Simulation summary

H transfer from adsorbed cyclo[CH₂CH₂CH₂CH₂CH] to the Si-terminated tetragonal MoSi₂(112) surface to form adsorbed cyclo[CH₂CH₂CH₂CHCH] was studied in harmonic transition-state theory on rev-vdW-DF2 (remark: this method missed its lab check on barriers; the barrier may be too low, as DFT didn't follow the whole path), where its log10 of the forward rate constant in s⁻¹ (200 °C) equals -2.7, its log10 of the forward rate constant in s⁻¹ (300 °C) equals 0.0, its log10 of the forward rate constant in s⁻¹ (400 °C) equals 2.0 and its log10 of the backward rate constant in s⁻¹ (300 °C, per site at unit coverages) equals 1.4.
Within binary-encounter-Bethe (BEB) theory on Hartree-Fock orbitals with an ωB97M-V threshold, gaseous MoO2I (name: iododioxomolybdenum) (remark: not checked against measurements; Hartree-Fock's electronic state may differ from DFT's) is found to have an electron-impact ionization rate coefficient (Maxwellian electrons, kT = 2 eV) of 3.2e-16 m³/s, an electron-impact ionization rate coefficient (Maxwellian electrons, kT = 3 eV) of 2.6e-15 m³/s, an electron-impact ionization rate coefficient (Maxwellian electrons, kT = 5 eV) of 1.6e-14 m³/s and an electron-impact ionization rate coefficient (Maxwellian electrons, kT = 10 eV) of 8e-14 m³/s.
Within scalar-relativistic r2SCAN, the Ca + Se system (two neutral atoms in free space) (μ < 0 if Se is δ−, lowest-energy electronic solution found) is found to have a dipole moment (1.2 Å apart) of -0.79 D, a dipole moment (1.3 Å apart) of 0.46 D, a dipole moment (1.4 Å apart) of -0.39 D, a dipole moment (1.5 Å apart) of -1.52 D, a dipole moment (1.6 Å apart) of -2.86 D and a dipole moment (1.8 Å apart) of -5.81 D.
Within LDA, monoclinic (P21/c) HfO2 with B on 12.5% of the cation sites and compensating vacancies on 3.12% of the O sites (stress-free, one quasi-random Hf28B4O62 cell) (remark: not checked against measurements) is found to have a mean optical permittivity of 4.65.
Within PBEsol on rescaled r2SCAN geometries, a free-standing 1.15 nm thick (100) film of ZrN in Fm-3m (5 atomic layers, 300 K, current along [011]) (remark: not checked against measurements) is found to have a ballistic conductance per width of 15.2 G₀/nm, a ballistic conductance per cross-sectional area of 1.04 ×10¹⁵ S/m², a ratio to the bulk's ballistic conductance per area of 0.906 and a ratio to the bulk's conductivity (at the same constant relaxation time) of 0.803.
SiH₃CH₂CHCH₂(ads) → CH₂CHCH₂(ads) + SiH₃(ads) on NiSi₂(111) with Si termination was studied in optB88-vdW//rev-vdW-DF2 (remark: not checked against measurements), where its reaction energy (each species adsorbed separately) equals -0.42 eV.
Within r2SCAN+rVV10, a Pca2_1 ZrO₂ (010) slab in vacuum (6 cation layers) (polar axis ∥ c, biaxial strain ε = +3%, uncapped) (remark: not checked against measurements; it may have no barrier to the lower form; only metastable) is found to have a surface energy (mean of both faces, relative to the equally strained crystal) of 1.93 J/m², an energy relative to the bulk monoclinic (P21/c) phase without strain of 673.1 meV per cation, an energy above the lowest structure found for this film of 50 meV per cation and a magnitude of the difference between its faces' vacuum levels of 0.00 eV.
Within r2SCAN-D4//ωB97X-D3(BJ), the gas-phase dissociative ionization e⁻ + TaCl4(SMe) → TaCl3(SMe)⁺ + Cl + 2 e⁻ (remark: not checked against measurements) is found to have a thermochemical threshold energy at 0 K of 10.57 eV.
The reaction Zn(C2H5)2(g) → ZnC2H5* + C2H5* (dissociative adsorption; ZnC2H5 goes to the N atom and C2H5 to the Ga atom) at two top atoms that surface each other across a trough (bare Ga and bare N) on adsorbate-free GaN(101̄0) (1.32 nm² slab cell) was studied in ωB97M-V//r2SCAN+rVV10 (remark: not checked against measurements), where its reaction energy (from the separated reactants to the product) equals -2.29 eV.
Within r2SCAN+rVV10, free-standing wz-AlN(101̄0) (bulk space group P6_3mc, thickness of 6 cation layers) (cell: 2×1, cell area: 31 Å², HF uptake: 3 per face per cell) (remark: not checked against measurements) is found to have a mean bond length of F bound to 1 cation (at the surface) of 1.67 Å, a mean Bader charge of F bound to 1 cation (at the surface) of -0.86 e, a mean Bader charge of FH bound to no cations (at the surface) of -0.01 e, a mean bond length of N bound to 4 cations (at the surface) of 1.88 Å, a mean Bader charge of N bound to 4 cations (at the surface) of -2.41 e and a mean bond length of NH bound to 3 cations (at the surface) of 1.88 Å.
Within r²SCAN, the F_O defect in a-In-Ga-O (In/Ga = 1/2) (threefold O site in the pristine host, with Ga at 1.78 Å and In at 2.05 and 2.12 Å) (remark: a learned potential made the glass; not checked against measurements; one site in one model) is found to have a reaction energy of filling the O vacancy (negative if favourable) (from ½F2, charge 0 when empty and +1 when filled, Fermi level at the conduction band minimum) of -4.32 eV and a reaction energy of filling the O vacancy (negative if favourable) (from ½F2, charge +2 when empty and +1 when filled, Fermi level at the conduction band minimum) of -5.49 eV.
Within a collision-limit estimate on r2SCAN-D4//PBE0-D3(BJ) with Lindemann falloff, the gas-phase reaction CHICO → CHI + CO (remark: not checked against measurements; a ground state's spin is unsure) is found to have a log10 of an upper bound on the rate constant in s⁻¹ (300 °C, in 100 Pa of N2) of -13.3.
An O atom (bonded to 1 In, 2 Ga and 1 Zn at 1.88 to 2.32 Å) in amorphous oxide with a metal composition of In:Ga:Zn = 1:1:2 (quenched structure 1, no defects) was studied in r2SCAN with semicore states (remark: such values missed their lab check; a learned potential made the glass), where its quadrupole coupling C_Q of ¹⁷O equals -2.56 MHz.
Within transition-state theory on rev-vdW-DF2//r2SCAN+rVV10, HfCl4 adsorbed on a full inhibitor layer of methanesulfonic acid (bound by MeSO3H + OH* → CH3SO3* + H2O; 4.2 per nm²), less one molecule per cell, on amorphous HfO₂ surface with an OH density of 6.7 nm⁻² (lateral cell area: 1.19 nm²) (remark: not checked against measurements; one patch of a glass that a learned potential made; the reference layer relaxed to a lower form; with estimated vibrations) is found to have a Arrhenius activation energy of molecular desorption (250 °C) of 0.91 eV, a log10 of the rate constant of molecular desorption in s⁻¹ (150 °C) of 6.7, a log10 of the rate constant of molecular desorption in s⁻¹ (250 °C) of 8.8 and a log10 of the rate constant of molecular desorption in s⁻¹ (350 °C) of 10.2.
Within rev-vdW-DF2//r2SCAN+rVV10, tricarbonyl(trimethylenemethane)ruthenium adsorbed on a full inhibitor layer of ethanethiol (bound by EtSH → C2H5S* + ½ H2; 5.0 per nm²), less one molecule per cell, on pristine TiN(100) (lateral cell area: 1.78 nm²) (remark: not checked against measurements) is found to have a molecular adsorption energy (negative if bound) of -0.84 eV.
The ligand transfer O* + BBr3 → O-BBr2* + Br*, which hands Br to a top In atom (originally bonded to 5 O) on bare bixbyite In2O3(111) (1.78 nm² cell) was studied in transition-state theory on HSE06-D3(BJ)//r2SCAN+rVV10 (remark: not checked against measurements; a higher saddle may lie on the way; the barrier may be largely the molecule's release from another site; the ligand ends on another atom; the saddle covers only a later part of the step), where its log10 of the rate constant of crossing the barrier in s⁻¹ (from the adsorbed state, 150 °C) equals 0.9, its log10 of the rate constant of crossing the barrier in s⁻¹ (from the adsorbed state, 250 °C) equals 3.3 and its log10 of the rate constant of crossing the barrier in s⁻¹ (from the adsorbed state, 350 °C) equals 4.9.
Hf(NMe2)4 adsorbed on bare Ti(0001) (coverage 0.84 per nm², reacted: split into HfC8H23N4 (on Ti) and H (on Ti), 3 C-H bonds opened and 2 Hf-H bonds formed) was studied in rev-vdW-DF2 (remark: the same calculation in r2SCAN+rVV10 missed its lab check; the program warned about an electronic state; other products may be lower), where its reactive adsorption energy from the gas (negative if exothermic) equals -6.38 eV.
gaseous ReOCl (name: chlorooxorhenium) was studied in ωB97M-V//ωB97X-D3(BJ), where its ground-state spin multiplicity equals 3.
the cleavage of the Ge–Ge bond in Ge(GeH₃)(OH)₂-GeH₃ (Ge cluster model) by H₃PO₄ in aqueous solution (microsolvated by 3 extra waters, 1 mol/L etchant, associative route) was studied in ωB97M-V/C-PCM//B3LYP-D4 (remark: this method missed its lab check; in ωB97M-V/SMD it lies below a neighboring minimum, so is no barrier from that side), where its Gibbs energy of the third transition state relative to the separated reactants (2 H transfers, 25 °C) equals 125.1 kJ/mol.
Ti(CH₃)Cl* → Ti(CH₃)* + Cl* on the Si-terminated C54-TiSi₂(111) surface was studied in optB88-vdW//rev-vdW-DF2 (remark: the same calculation in rev-vdW-DF2 missed its lab check), where its activation barrier from the adsorbed reactant equals 0.80 eV.
The model's 2 Si atoms bonded to three O and one H in the amorphous SiO2 in a stack of SiO₂/Si(001) (model 4) was studied in PBEsol on HSE06 geometries (remark: atoms' shifts narrowly missed their lab check; one small model of the interface; the frozen core made Si's shifts 12% too large in test molecules; includes this model's interface dipole), where its mean initial-state Si 2p binding-energy shift (relative to the mean line inside the Si) equals 0.79 eV, its lowest initial-state Si 2p binding-energy shift (relative to the mean line inside the Si) equals 0.75 eV and its highest initial-state Si 2p binding-energy shift (relative to the mean line inside the Si) equals 0.84 eV.
the gas-phase dissociation MoCp(OH) → Mo(OH) + Cp was studied in PBE0-D3(BJ)//ωB97X-D3(BJ) (remark: not checked against measurements), where its bond dissociation energy at 0 K equals 3.96 eV.
Within binary-encounter-Bethe (BEB) theory on Hartree-Fock orbitals with an ωB97M-V threshold, gaseous RuO2H (name: hydridodioxoruthenium) (remark: not checked against measurements; Hartree-Fock's electronic state may differ from DFT's) is found to have a peak total electron-impact ionization cross section of 7.01 Å² and an electron energy at the peak of the ionization cross section of 96 eV.
Within RPBE//rev-vdW-DF2, WF₆ adsorbed on Si-terminated t-WSi₂(112) (remark: the same calculation in rev-vdW-DF2 missed its lab check) is found to have an adsorption energy (negative if bound) of -0.26 eV and a formation energy (against W(s), HF(g) and H2(g)) of -2.75 eV.